Crystal, Case, Method, Remark, Emission FWHM at 0 K for hole capture in charge state -5 [eV]
hexagonal La2O3, "C_La center, total magnetic moment 1 μB for q = -4 and 0 μB for q = -5", HSE06 hybrid DFT, the same atoms are lower as another defect; an unsure charge correction; the host also self-traps holes; such values missed their lab check, 0.42